Q: What does r2SCAN meta-GGA give for Sn2HfBa3O9 [#123]?
A: The hole eff. mass (directional harmonic avg.) is 1.808 m_0.

Q: What does GGA-PBE give for Al2PAs [Cm] (+1.6% biaxial strain in the (001) plane)?
A: The hole eff. mass (directional harmonic avg.) is 0.288 m_0, the strain energy Es is 5.689 meV/atom and the mean in-plane stress σ∥ (positive = tensile) is 2.540 GPa.

Task: estimate the GGA-PBE result for HfTiPb2O6 [#123] (at 4 GPa).
Answer: hole eff. mass (directional harmonic avg.) 0.409 m_0

Task: estimate the TPSS result for Ti2LaKO6 [#123] (remark: doubtful).
Answer: hole eff. mass (directional harmonic avg.) 1.367 m_0

Q: What does GGA-PBEsol give for Al6PAs5 [Pm] (-3% biaxial strain in the (001) plane)?
A: The hole eff. mass (directional harmonic avg.) is 0.262 m_0, the strain energy Es is 21.79 meV/atom and the mean in-plane stress σ∥ (positive = tensile) is -5.322 GPa.

Task: estimate the rev-vdW-DF2 result for MgGeO2 [P4mm] (at 1 GPa).
Answer: hole eff. mass (directional harmonic avg.) 1.241 m_0

Task: estimate the r2SCAN meta-GGA result for Ga4Al4P3As5 [Pm] (+0.8% uniaxial strain along [010]).
Answer: hole eff. mass (directional harmonic avg.) 0.275 m_0

Task: estimate the GGA-PBE result for cubic perovskite cesium magnesium fluoride (on the lattice of RbMgF3) (remark: doubtful).
Answer: hole eff. mass (directional harmonic avg.) 1.196 m_0

Task: estimate the DFT-LDA result for SnPb2O3 [#11] (remark: doubtful: the gap is so narrow that the bands may be inverted).
Answer: hole eff. mass (directional harmonic avg.) 1.264 m_0

Q: What does rev-vdW-DF2 give for ZnGeO2 [#99] (on the lattice of SnGeO2) (remark: doubtful)?
A: The hole eff. mass (directional harmonic avg.) is 0.959 m_0.

Q: What does PBEsol+U give for GeSiO4 [#109]?
A: The hole eff. mass (directional harmonic avg.) is 1.284 m_0.

Q: What does DFT-LDA give for B1 potassium iodide (at 4.5 GPa)?
A: The hole eff. mass (directional harmonic avg.) is 0.663 m_0.

Q: What does GGA-PBEsol give for Ga5P2AsSb2 [#8] (-3% uniaxial strain along [001]) (remark: doubtful: the gap is so narrow that the bands may be inverted)?
A: The hole eff. mass (directional harmonic avg.) is 0.121 m_0.

Task: estimate the GGA-PBEsol result for thenardite (sodium sulfate) [#70] (+3% biaxial strain in the (001) plane, other dimensions held) (remark: doubtful).
Answer: hole eff. mass (directional harmonic avg.) 7.172 m_0

Task: estimate the GGA-PBEsol result for HgZnMgTe3 [#44] (+2% biaxial strain in the (001) plane, other dimensions held).
Answer: hole eff. mass (directional harmonic avg.) 0.178 m_0, strain energy Es 6.570 meV/atom and mean in-plane stress σ∥ (positive = tensile) 1.674 GPa

Task: estimate the mBJ result for GaAlIn2O6 [#44] (remark: doubtful).
Answer: hole eff. mass (directional harmonic avg.) 2.432 m_0

Task: estimate the PBE+D3(BJ) result for Mo2W2S7Se [#6] (-0.5% biaxial strain in the (001) plane).
Answer: hole eff. mass (directional harmonic avg.) 0.737 m_0, strain energy Es 0.889 meV/atom and mean in-plane stress σ∥ (positive = tensile) -1.429 GPa

Q: What does DFT-LDA give for H4AsF [#186] (remark: doubtful)?
A: The hole eff. mass (directional harmonic avg.) is 2.304 m_0.

Task: estimate the mBJ result for high quartz (silica) (remark: doubtful).
Answer: hole eff. mass (directional harmonic avg.) 3.772 m_0

Q: What does GGA-PBEsol give for Pb3HfZr2O9 [Cmmm] (remark: doubtful)?
A: The hole eff. mass (directional harmonic avg.) is 0.476 m_0.

Q: What does revTPSS give for Mg3Zn2S3Se2 [R3m]?
A: The hole eff. mass (directional harmonic avg.) is 0.450 m_0.

Q: What does GFN1-xTB (tight binding) give for MoW3S4Se4 [#8] (+0.8% biaxial strain in the (100) plane)?
A: The hole eff. mass (directional harmonic avg.) is 0.719 m_0, the strain energy Es is 1.440 meV/atom and the mean in-plane stress σ∥ (positive = tensile) is 1.588 GPa.

Task: estimate the mBJ result for Zr2HfSiO8 [#82].
Answer: hole eff. mass (directional harmonic avg.) 2.496 m_0

Task: estimate the GGA-PBEsol result for ZnCdLi2F6 [#146] (-0.5% biaxial strain in the (11-20) plane) (remark: doubtful).
Answer: hole eff. mass (directional harmonic avg.) 3.354 m_0

Task: estimate the GLLB-SC result for Ga2B2N3As [Pmm2] (at 8 GPa).
Answer: hole eff. mass (directional harmonic avg.) 1.236 m_0

Task: estimate the r2SCAN meta-GGA result for cadmium sulfide [#156] (+3% biaxial strain in the (0001) plane).
Answer: hole eff. mass (directional harmonic avg.) 0.411 m_0, strain energy Es 12.98 meV/atom and mean in-plane stress σ∥ (positive = tensile) 2.831 GPa
Measurements on unstrained CdS (phase not stated) find a hole mass of 0.8 m_e (weighted average).

Q: What does GGA-PBEsol give for a sheet of TeI (-0.75% biaxial strain in its plane)?
A: The hole eff. mass (directional harmonic avg.) is 1.065 m_0, the strain energy Es is 0.505 meV/atom and the avg. in-plane σ2D (tension > 0) is -0.194 N/m.

Task: estimate the mBJ result for Cd2Hg2S3Se [#156].
Answer: hole eff. mass (directional harmonic avg.) 0.368 m_0

Q: What does PBE+D3(BJ) give for Zn3MgS3Se [#160] (+0.5% uniaxial strain along [1-100])?
A: The hole eff. mass (directional harmonic avg.) is 0.405 m_0.

Q: What does PBE+D3(BJ) give for Sr2KAsBr2 [#187]?
A: The hole eff. mass (directional harmonic avg.) is 1.005 m_0, the Hill-averaged shear modulus GH is 14.24 GPa, the E_VRH is 36.29 GPa, the second-order elastic constant C11 is 45.97 GPa and the second-order elastic constant C12 is 22.70 GPa.

Q: What does GLLB-SC give for Rb4Si2GeCS2 [#8] (+1.6% uniaxial strain along [100]) (remark: doubtful)?
A: The hole eff. mass (directional harmonic avg.) is 2.084 m_0.

Q: What does r2SCAN meta-GGA give for SnZn2SeTe2 [Cm]?
A: The hole eff. mass (directional harmonic avg.) is 0.434 m_0.